Simulation summary

[MS-B86bl] monoclinic Al₂InNAs₂ (No. 8): formation enthalpy = -0.37 eV per atom
[DFT-PBEsol] monoclinic ordered Rb₀.₅K₀.₅AsF₄ (No. 5): formation enthalpy = -2.41 eV per atom